Q: What does LDA give for 2H-CuGaO2?
A: The transverse acoustic velocity vT in polycrystalline form is 3.215 km s⁻¹ and the ΘD (elastic) is 489.0 K.